Calculated properties

rev-vdW-DF2 run on clean (0001) surface of ruthenium, band of the in-plane vibration of H bonded to three Ru (the lower in wavenumber of 2 such; one mode per cell) at the reacting site before the step OMe* + H* → MeOH (earlier: MeOH dissociates at a bond to H), slab model with a cell area of 1.0 nm² (remark: not checked against measurements) finished: infrared intensity (per cell, field normal to the surface) = 0.0 km/mol
DFT-LDA run on wurtzite-structure Al₀.₆₇Sc₀.₃₃N with 16.7% of its cation sites occupied by La, zero pressure, one Al₂₄Sc₁₆La₈N₄₈ SQS (remark: the same calculation in r2SCAN+rVV10 missed its lab check) finished: electromechanical coupling kt² = 16.1 %
r2SCAN meta-GGA run on amorphous In-Ga-Zn-O (In:Ga:Zn = 2:1:1), Ga atom (bonded to 4 O; 2.71 Å from the defect) at interstitial H (charge -1; as H on metal; nearest metals Zn at 1.7 Å, In at 2.0 Å, Ga at 2.7 Å, In at 3.2 Å and In at 3.3 Å) (remark: such values missed their lab check; a learned potential made the glass; usually not the lowest form at this charge) finished: quadrupole coupling C_Q of ⁷¹Ga = -22.7 MHz, field-gradient asymmetry η = 0.31
r²SCAN ΔSCF on r²SCAN+rVV10 geometries run on bare Mo(110), C atom (in C4H12N2Sn; bonded to 3 H and N; one of 4 alike) of reacted Sn(NMe2)4 (split into C4H12N2Sn (on Mo) and 2 × C2H6N (on Mo)), coverage 0.89 per nm² (remark: its lab check passed, but had no case like this; other products may be lower; the hole is probably overscreened in this small cell; a charge-transfer final state, so the main line may lie higher) finished: core-level C 1s binding energy (from the Fermi level, calibrated to one measured line) = 286.13 eV
scalar-relativistic r²SCAN run on free pair of neutral oxygen and calcium atoms, ΔE = E_pair − ΣE_atom, lowest electronic state identified (remark: not checked against measurements) finished: interaction energy (0.35 Å apart) = 1029.7 eV, interaction energy (0.4 Å apart) = 750.8 eV, interaction energy (0.45 Å apart) = 564.1 eV, interaction energy (0.5 Å apart) = 426.1 eV, interaction energy (0.6 Å apart) = 236.6 eV, interaction energy (0.7 Å apart) = 130.0 eV
rev-vdW-DF2 run on sublimation Al3(C4H9O)3Cl6(s) → Al3(C4H9O)3Cl6(g) (C4H9O has SMILES CCCC[O-]), molecular crystal, P1̄, Z = 4 (primitive cell), ordered model of the disordered structure (remark: this method missed its lab check on differences between like compounds; this functional's sublimation energies depend on the pseudopotentials) finished: static sublimation energy (no vibrations) = 155.9 kJ/mol, sublimation enthalpy at 298 K (estimated as the static energy minus 2RT) = 150.9 kJ/mol, energy to separate the crystal into unrelaxed molecules = 162.6 kJ/mol, energy change of a free molecule on relaxing from its shape in the crystal = -6.7 kJ/mol
r2SCAN meta-GGA run on wurtzite GaN with Gd on 50% of the cation sites, stress-free, one quasi-random Ga24Gd24N48 cell, uniform polarization reversal through the layered hexagonal structure finished: spontaneous polarization (half the charge switched along c) = 86.2 μC/cm²
optB88-vdW//rev-vdW-DF2 run on the reaction Ta(NH2)Cl* → Ta(NH)Cl* + H* on N-terminated ε-TaN(10-11) (remark: the same calculation in rev-vdW-DF2 missed its lab check) finished: activation barrier from the adsorbed reactant = 0.90 eV